{"compound": "D019 Fe3Ge(10-10) slab", "method": "r2SCAN", "surface formation energy [J m-2]": 1.47}